* diffusion of ruthenium along the Σ5 (310)[001] symmetrical tilt grain boundary in body-centered cubic molybdenum: r2SCAN (remark: this method missed its lab check) energy of the substitutional Ru above the most stable state of Ru there 0.00 eV, energy of the Ru interstitial or interstitialcy above the most stable state of Ru there 1.58 eV